| Crystal | Space group | System | Method | Remark | Result |
|---|---|---|---|---|---|
| potassium zinc antimonide (KZnSb) | P-6m2, No. 187 | (11-20) slab, d<sub>slab</sub> = 6.7 Å | r2SCAN meta-GGA | - | surface energy 0.48 J/m² |
| NiTeS<sub>2</sub>(11-20) | R-3m, No. 166 | d<sub>slab</sub> = 5.1 Å | r2SCAN meta-GGA | - | work function 5.06 eV |
| AgCu2GaS4 | Pmn21 | neutral Ga vacancy, 32-atom cell | r2SCAN meta-GGA | - | density of states within about 0.4 eV of the Fermi level 0.659 states/eV per atom |
| BaCrP<sub>2</sub>O<sub>7</sub> | P-1, No. 2 | - | HSE12s | - | calculated widest gap near the Fermi level 5.411 eV; calculated gap between filled and empty levels 5.411 eV; largest spin moment on one atom 3.373 μB |
| Zr-In compound Zr<sub>5</sub>In<sub>3</sub> | - | film with its surfaces parallel to the (110) planes, ~8 Å thick ({101} of the parent tetragonal lattice), outermost In replaced by Ga | HSE06 hybrid DFT | - | work function 4.01 eV |
| lead telluride (PbTe<sub>2</sub>) | Pnnm, No. 58 | (001) slab, d<sub>slab</sub> = 9.5 Å | r2SCAN meta-GGA | - | calculated smallest direct gap 0.879 eV |
| Y3PdZn2 | P4/mmm | (110) surface, 7.5 Å film | MACE-MPA-0 (machine-learned potential) | - | surface energy 0.94 J/m² |
| HfFe4Pt | F-43m | V substituting for Hf, 1 in 4 | DFT (PBEsol) | doubtful | substitution energy 1.09 eV |
| potassium thallium fluoride (KTl<sub>2</sub>F<sub>7</sub>) | Cmmm, No. 65 | - | PET-MAD-S 1.6 (machine-learned potential) | - | formation energy -2.27 eV per atom |
| neodymium scandium oxide (NdScO<sub>4</sub>) | Cm, No. 8 | - | HSE06 hybrid DFT | doubtful: it includes the strain energy of another functional's geometry | energy of mixing from ScO2 and NdO2 in the C2/m structure 82.42 meV/atom |
| ordered Ga<sub>2.5</sub>Al<sub>0.5</sub>N<sub>2</sub>P | P3, No. 143 | V<sub>P</sub> (q = 0) defect (next to 4 Ga), 36-atom cell, chemical potentials of the pure elements | DFT-LDA | doubtful: it includes the strain energy of another functional's geometry | formation energy 2.61 eV |
| tantalum niobium oxide (TaNb<sub>2</sub>O<sub>6</sub>) | P4<sub>2</sub>/mnm, No. 136 | (100) slab, d<sub>slab</sub> = 9.8 Å | r2SCAN meta-GGA | - | surface energy 1.09 J/m² |
| vanadium molybdenum silicide (V<sub>6</sub>MoSi) | Pm-3, No. 200 | - | r2SCAN meta-GGA | - | volume 13.4 Å³ per atom |
| Co2ZrSi2 | I4/mmm | Sr substituting for Zr, 1 in 5 | PBEsol+DMFT | - | largest lasting moment of a d shell in the paramagnet 0.110 μB; largest instantaneous moment of a d shell 1.357 μB |
| GaAl7N7As | Pm | Sc substituting for Al (site 1 of 7), 1 in 14 | HSE06 hybrid DFT | - | calculated widest gap near the Fermi level 0.673 eV; calculated gap between filled and empty levels 0.673 eV |
| NiBi | Cmcm | (100) surface, 5.5 Å film | r2SCAN meta-GGA | - | mean distance to the nearest neighbour 2.610 Å; distance between the film's outermost nuclei 3.588 Å; shortest distance between two atoms 2.506 Å |
| CdZn4Se2Te3 | Cm | Sb substituting for Te (next to 3 Cd and 1 Zn), 1 in 9 | r2SCAN meta-GGA | - | calculated widest gap near the Fermi level 0.294 eV |
| Sc3InN2 | P63/mmc | P substituting for N, 6.25% P | r2SCAN meta-GGA | - | lattice constant a 3.268 Å; lattice constant c 20.12 Å; mean distance from the doped site to its 6 nearest neighbours 2.416 Å; change in volume per atom 2.367 % |
| YCo2In | Pmma | - | PBEsol+DMFT | - | largest lasting moment of a d shell in the paramagnet 0.909 μB; largest instantaneous moment of a d shell 1.628 μB |
| MgAuSb | I-4m2 | Sn substituting for Sb, under -2% of biaxial strain in the (001) plane, 25% Sn | vdW-DF | doubtful: it relaxed to a cell whose proportions differ from the given one's by over 8% | density of states within about 0.4 eV of the Fermi level 0.219 states/eV per atom |
| zirconium gallium nitride (Zr<sub>10</sub>Ga<sub>6</sub>N) | P-31m, No. 162 | - | r2SCAN meta-GGA | - | density of states within about 0.4 eV of the Fermi level 0.751 states/eV per atom |
| Cu3Au-type Pt<sub>3</sub>Sn(311) | - | d<sub>slab</sub> = 6.0 Å | DFT-LDA | - | work function 5.17 eV |
| Ga<sub>6</sub>AlAs<sub>6</sub>Sb | R3m, No. 160 | As<sub>Ga</sub> (q = 0) defect (site 3 of 6), 42-atom cell, chemical potentials of the pure elements | DFT-LDA | doubtful: it includes the strain energy of another functional's geometry | formation energy 1.95 eV |
| Ge2BiSb3Te8 | Cm | Sn substituting for Sb (site 2 of 3), 1 in 9 | r2SCAN+rVV10 | - | lattice constant a 7.383 Å; lattice constant b 4.256 Å; lattice constant c 27.94 Å; mean distance from the doped site to its 6 nearest neighbours 3.101 Å; change in volume per atom -0.698 % |
| Mn-Fe-Pd-Ni compound Mn<sub>2</sub>Fe<sub>2</sub>PdNi<sub>3</sub> | P4/mmm, No. 123 | (110) slab, d<sub>slab</sub> = 9.3 Å | r2SCAN meta-GGA | - | surface energy 1.97 J/m² |
| Hf3Zr3AlBi2 | P-62m | neutral Al-on-Bi antisite, 27-atom cell | BEEF-vdW | - | density of states within about 0.4 eV of the Fermi level 0.604 states/eV per atom |
| calcium gallium oxide (Ca<sub>3</sub>Ga<sub>2</sub>O<sub>6</sub>) | I4/mmm, No. 139 | - | DFT (PBEsol) | - | volume 12.2 Å³ per atom |
| Pd6Ag7Hg | C2 | - | BEEF-vdW | - | volume 17.5 Å³ per atom |
| PtAg5 | P-62m | (10-10) surface, 12.8 Å film | HSE06 hybrid DFT | - | calculated band gap 0.00 eV |
| Hf3Si2 | P4/mbm | Sn substituting for Si, 1 in 12 | SevenNet-0 (machine-learned potential) | - | substitution energy 1.39 eV |
| Mg<sub>2</sub>PN<sub>3</sub> | Cmc2<sub>1</sub>, No. 36 | Ag<sub>Mg</sub> defect, substituted fraction x = 1/16 | DFT-LDA | - | net spin moment of the cell 0.998 μB; largest spin moment on one atom 0.241 μB |
| strontium iron gold oxide (Sr<sub>2</sub>FeAuO<sub>6</sub>) | R-3, No. 148 | (11-20) slab, d<sub>slab</sub> = 11.2 Å | HSE06 hybrid DFT | not the ground state; doubtful | electron affinity 6.19 eV |